Formula, Space group, System, Theory, Remark, Result
Pb4SnS3Te2, I4mm, "(010) surface, 9.3 Å film", DFT (PBE), -, calculated lowest direct bandgap 0.413 eV
Ga8TeSe3S4, -, sheet, DFT (PBEsol), -, enthalpy of mixing from the two-dimensional end members Ga2SeS and Ga2TeS of the same structure type 2.685 meV per atom
CdHgS2, Pmn21, -, PET-MAD-S 1.6 (machine-learned potential), -, average volume per atom 25.8 Å³ per atom
Zr4C3N, No. 221, -, PET-OMAD-S (machine-learned potential), -, isotropic shear modulus μ (Hill approximation) 153.7 GPa; isotropic Young's modulus in the Voigt–Reuss–Hill (VRH) scheme 374.4 GPa; formation energy referenced to the Fm-3m phases of ZrN and ZrC -52.70 meV per atom
HfTi3CN, No. 38, "neutral vacancy on the Hf sublattice, 24-atom cell, from the pure elements", DFT (PBEsol), -, defect formation enthalpy ΔHf 4.82 eV
Be3ZnS2Se2, No. 160, -, DFT (PBEsol), -, elastic constant C13 42.22 GPa; elastic constant C33 179.2 GPa; elastic constant C44 42.45 GPa; νH 0.255; polycrystalline longitudinal sound velocity 6.131 km s⁻¹; aggregate shear-wave velocity VS 3.514 km s⁻¹
ZrSnHf2Si2O12, No. 5, -, DFT (PBEsol), -, average volume per atom 20.1 Å³ per atom
WMoSe4, Pmmn, "neutral Se-on-Mo antisite, 24-atom cell", DFT-LDA, "doubtful: the moment doesn't fit the electron count, so bands are partly filled on this k-mesh", net spin magnetisation per cell 0.592 μ_B; max. atomic spin moment ms 0.164 μ_B